Computed values

Task: estimate the a search for hops corrected in HSE06 (with a learned potential, which alone relaxed some or all structures) result for calcium scandium oxide (Ca3Sc4O9) (C2/m) (ion: Li, by: interstitial, directions: 1).
Answer: migration barrier for interstitial Li along the easiest path, by HSE06 1.98 eV